{"formula": "FeSbI", "sg": "Pmn21", "xc": "DFT (PBEsol)", "elastic Debye temperature [K]": 331.2}